F-43m SiGe host with indium incorporated at 3.7% of the silicon lattice positions (8.7×10²⁰ cm⁻³), ordered-alloy model, periodic arrangement of neutral dopant atoms, cell size and shape as in the undoped r2SCAN bulk / DFT-r2SCAN (remark: not checked against measurements) / spin–orbit coupling (SOC) contribution to the depth of EF below the valence band top for the pure host with rigid bands at the same hole density 0.055 eV